ScInAl₂N₄ (C2/m) by PBEsol → effective mass of electrons 0.57 m₀
PSF3 (Pmn21) by LDA → effective mass of electrons 0.59 m₀
Mg₂Cd₃ZnO₆ (C2) by r2SCAN+D3(BJ) → effective mass of electrons 0.31 m₀
In₂GaAlSb₄ (P4̄m2) by r2SCAN → effective mass of electrons 0.03 m₀